Calculated properties

Q: What does r2SCAN+rVV10 give for amorphous Al55Hf35Si10 oxide (remark: a learned potential made the glass; this method failed its lab check; its conductivities tend to be low)?
A: The thermal conductivity (Allen-Feldman, 100 K) is 0.375 W/m·K, the thermal conductivity (Allen-Feldman, 150 K) is 0.570 W/m·K, the thermal conductivity (Allen-Feldman, 200 K) is 0.727 W/m·K, the thermal conductivity (Allen-Feldman, 250 K) is 0.845 W/m·K, the thermal conductivity (Allen-Feldman, 400 K) is 1.05 W/m·K and the thermal conductivity (Allen-Feldman, 500 K) is 1.11 W/m·K.

Task: estimate the r2SCAN+rVV10 result for non-crystalline GeS (atomic ratio Ge:S = 25:75) (remark: a learned potential made the glass; this method failed its lab check; its conductivities tend to be low).
Answer: thermal conductivity (Allen-Feldman, 100 K) 0.142 W/m·K, thermal conductivity (Allen-Feldman, 150 K) 0.159 W/m·K, thermal conductivity (Allen-Feldman, 200 K) 0.169 W/m·K, thermal conductivity (Allen-Feldman, 250 K) 0.175 W/m·K, thermal conductivity (Allen-Feldman, 400 K) 0.182 W/m·K and thermal conductivity (Allen-Feldman, 500 K) 0.184 W/m·K

Q: What does r2SCAN+rVV10 give for non-crystalline Ge–As–Te (8 at.% Ge, 39 at.% As and 53 at.% Te) (remark: a learned potential made the glass; this method failed its lab check; its conductivities tend to be low)?
A: The thermal conductivity (Allen-Feldman, 100 K) is 0.125 W/m·K, the thermal conductivity (Allen-Feldman, 150 K) is 0.130 W/m·K, the thermal conductivity (Allen-Feldman, 200 K) is 0.132 W/m·K, the thermal conductivity (Allen-Feldman, 250 K) is 0.133 W/m·K, the thermal conductivity (Allen-Feldman, 400 K) is 0.134 W/m·K and the thermal conductivity (Allen-Feldman, 500 K) is 0.134 W/m·K.

Task: estimate the r2SCAN+rVV10 result for non-crystalline Hf-La-Al-O-N (cation ratio Hf:La:Al = 50:34:16, N/(N+O) = 0.21) (remark: a learned potential made the glass; this method failed its lab check; its conductivities tend to be low).
Answer: thermal conductivity (Allen-Feldman, 600 K) 0.865 W/m·K

Task: estimate the r2SCAN+rVV10 result for non-crystalline silicon lanthanum oxide (La/(Si+La) = 0.06) (remark: a learned potential made the glass; the cells have voids; this method failed its lab check; its conductivities tend to be low).
Answer: thermal conductivity (Allen-Feldman, 600 K) 1.03 W/m·K

Task: estimate the r2SCAN+rVV10 result for non-crystalline SiMgAlZrOx (Si:Mg:Al:Zr = 46:22:17:15) (remark: a learned potential made the glass; this method failed its lab check; its conductivities tend to be low).
Answer: thermal conductivity (Allen-Feldman, 100 K) 0.442 W/m·K, thermal conductivity (Allen-Feldman, 150 K) 0.630 W/m·K, thermal conductivity (Allen-Feldman, 200 K) 0.762 W/m·K, thermal conductivity (Allen-Feldman, 250 K) 0.856 W/m·K, thermal conductivity (Allen-Feldman, 400 K) 1.02 W/m·K and thermal conductivity (Allen-Feldman, 500 K) 1.07 W/m·K

Task: estimate the r2SCAN+rVV10 result for amorphous As19Ge11Se70 (remark: a learned potential made the glass; this method failed its lab check; its conductivities tend to be low).
Answer: thermal conductivity (Allen-Feldman, 600 K) 0.141 W/m·K

Q: What does r2SCAN+rVV10 give for non-crystalline Si-Sr-O-N (cation ratio Si:Sr = 85:15, N/(N+O) = 0.52) (remark: a learned potential made the glass; this method failed its lab check; its conductivities tend to be low)?
A: The thermal conductivity (Allen-Feldman, 100 K) is 0.375 W/m·K, the thermal conductivity (Allen-Feldman, 150 K) is 0.565 W/m·K, the thermal conductivity (Allen-Feldman, 200 K) is 0.707 W/m·K, the thermal conductivity (Allen-Feldman, 250 K) is 0.815 W/m·K, the thermal conductivity (Allen-Feldman, 400 K) is 1.01 W/m·K and the thermal conductivity (Allen-Feldman, 500 K) is 1.08 W/m·K.

Task: estimate the r2SCAN+rVV10 result for non-crystalline SiAlGeOx (Si:Al:Ge = 52:28:20) (remark: a learned potential made the glass; this method failed its lab check; its conductivities tend to be low).
Answer: thermal conductivity (Allen-Feldman, 100 K) 0.419 W/m·K, thermal conductivity (Allen-Feldman, 150 K) 0.569 W/m·K, thermal conductivity (Allen-Feldman, 200 K) 0.670 W/m·K, thermal conductivity (Allen-Feldman, 250 K) 0.742 W/m·K, thermal conductivity (Allen-Feldman, 400 K) 0.867 W/m·K and thermal conductivity (Allen-Feldman, 500 K) 0.912 W/m·K

Task: estimate the r2SCAN+rVV10 result for amorphous Ge40As10Te43S7 (remark: a learned potential made the glass; this method failed its lab check; its conductivities tend to be low).
Answer: thermal conductivity (Allen-Feldman, 100 K) 0.139 W/m·K, thermal conductivity (Allen-Feldman, 150 K) 0.146 W/m·K, thermal conductivity (Allen-Feldman, 200 K) 0.148 W/m·K, thermal conductivity (Allen-Feldman, 250 K) 0.150 W/m·K, thermal conductivity (Allen-Feldman, 400 K) 0.151 W/m·K and thermal conductivity (Allen-Feldman, 500 K) 0.152 W/m·K

Q: What does r2SCAN+rVV10 give for non-crystalline In–S (15 at.% In and 85 at.% S) (remark: a learned potential made the glass; this method failed its lab check; its conductivities tend to be low)?
A: The thermal conductivity (Allen-Feldman, 100 K) is 0.151 W/m·K, the thermal conductivity (Allen-Feldman, 150 K) is 0.165 W/m·K, the thermal conductivity (Allen-Feldman, 200 K) is 0.171 W/m·K, the thermal conductivity (Allen-Feldman, 250 K) is 0.175 W/m·K, the thermal conductivity (Allen-Feldman, 400 K) is 0.179 W/m·K and the thermal conductivity (Allen-Feldman, 500 K) is 0.180 W/m·K.

Task: estimate the r2SCAN+rVV10 result for non-crystalline Ge–As–Te–Se (28 at.% Ge, 29 at.% As, 23 at.% Te and 20 at.% Se) (remark: a learned potential made the glass; this method failed its lab check; its conductivities tend to be low).
Answer: thermal conductivity (Allen-Feldman, 100 K) 0.136 W/m·K, thermal conductivity (Allen-Feldman, 150 K) 0.143 W/m·K, thermal conductivity (Allen-Feldman, 200 K) 0.147 W/m·K, thermal conductivity (Allen-Feldman, 250 K) 0.148 W/m·K, thermal conductivity (Allen-Feldman, 400 K) 0.150 W/m·K and thermal conductivity (Allen-Feldman, 500 K) 0.150 W/m·K

Task: estimate the r2SCAN+rVV10 result for non-crystalline SiBC (atomic ratio Si:B:C = 10:35:55, ρ = 2.907 g/cm³) (remark: a learned potential made the glass; this method failed its lab check; its conductivities tend to be low).
Answer: thermal conductivity (Allen-Feldman, 600 K) 2.31 W/m·K

Q: What does r2SCAN+rVV10 give for non-crystalline tin indium silicon oxide (In/(Sn+In+Si) = 0.17, Si/(Sn+In+Si) = 0.05) (remark: a learned potential made the glass; this method failed its lab check; its conductivities tend to be low)?
A: The thermal conductivity (Allen-Feldman, 100 K) is 0.418 W/m·K, the thermal conductivity (Allen-Feldman, 150 K) is 0.559 W/m·K, the thermal conductivity (Allen-Feldman, 200 K) is 0.657 W/m·K, the thermal conductivity (Allen-Feldman, 250 K) is 0.726 W/m·K, the thermal conductivity (Allen-Feldman, 400 K) is 0.833 W/m·K and the thermal conductivity (Allen-Feldman, 500 K) is 0.865 W/m·K.

Q: What does r2SCAN+rVV10 give for amorphous As2Te3 (remark: a learned potential made the glass; this method failed its lab check; its conductivities tend to be low)?
A: The thermal conductivity (Allen-Feldman, 600 K) is 0.130 W/m·K.

Task: estimate the r2SCAN+rVV10 result for amorphous Si81N19 at 2.513 g/cm³ (remark: a learned potential made the glass; this method failed its lab check; its conductivities tend to be low).
Answer: thermal conductivity (Allen-Feldman, 100 K) 0.442 W/m·K, thermal conductivity (Allen-Feldman, 150 K) 0.604 W/m·K, thermal conductivity (Allen-Feldman, 200 K) 0.701 W/m·K, thermal conductivity (Allen-Feldman, 250 K) 0.760 W/m·K, thermal conductivity (Allen-Feldman, 400 K) 0.839 W/m·K and thermal conductivity (Allen-Feldman, 500 K) 0.861 W/m·K